Computed values

We ran transition-state theory on rev-vdW-DF2//r2SCAN+rVV10 on the etch step (*O)SiF3 + HCl(g) + H2O(g) → *OH + H2O(g) + SiClF3(g) (HCl breaking the last Si-O back bond, with H2O as the proton's relay; once the site has reacted with 2 HF) on amorphous SiO₂ slab with an areal density of 4.1 OH per nm² (one Si at the site coordinated before the step to F at 1.56, 1.57 and 1.57 Å and O at 1.60 Å, 1.45 nm² simulation cell) (remark: r2SCAN+rVV10 missed its lab check on barriers; one patch of a glass that a learned potential made; one site of one small amorphous model; the products lie above the transition state; the surface is metastable, as it has a lower form) and found that its log10 of the kinetic constant in s⁻¹ for the adsorbed molecule passing over the barrier at 25 °C is -4.4, its log10 of the kinetic constant in s⁻¹ for the adsorbed molecule passing over the barrier at 250 °C is 2.5 and its log10 of the kinetic constant in s⁻¹ for the adsorbed molecule passing over the barrier at 600 °C is 6.3.